DFT results

- amorphous SiO2 with 4.1 OH per nm², etch step (*O)2SiF(OH) + H2O(g) → (*O)SiF(OH)2 + *OH (H2O breaking the Si-O back bond), at a site where one Si atom starts bonded to F at 1.59, O at 1.59, O at 1.61, O at 1.63 Å, 1.45 nm² cell: transition-state theory on RPBE//r2SCAN+rVV10 (remark: r2SCAN+rVV10 missed its lab check on barriers; one patch of a glass that a learned potential made; one site of one small amorphous model; the reference surface relaxed to a lower form; the surface is metastable, as it has a lower form) log10 of the rate in s⁻¹ at which a free site reacts over the barrier with the gas at 1 Torr, 250 °C -10.8, log10 of the rate in s⁻¹ at which a free site reacts over the barrier with the gas at 1 Torr, 600 °C -5.6, log10 k (k in s⁻¹) at 25 °C, starting from the adsorbed state -13.7, log10 k (k in s⁻¹) at 250 °C, starting from the adsorbed state -2.7
- Si(111), with one H on each top Si atom, etch step (*Si)GeF3 + H2O(g) → *SiH + GeF3(OH)(g) (H2O breaking the last Ge-Si back bond), 1.15 nm² cell: transition-state theory on HSE06-D3(BJ)//r2SCAN+rVV10 with a ωB97M-V cluster correction (remark: r2SCAN+rVV10 missed its lab check on barriers) log base 10 of the number of barrier crossings per second per open site from the gas at 25 °C and 1 Torr -34.4, log base 10 of the number of barrier crossings per second per open site from the gas at 250 °C and 1 Torr -18.7, log base 10 of the number of barrier crossings per second per open site from the gas at 600 °C and 1 Torr -10.2, log₁₀ of the surface reaction rate constant k (s⁻¹) from the adsorbed state at 25 °C -28.2, log₁₀ of the surface reaction rate constant k (s⁻¹) from the adsorbed state at 250 °C -10.9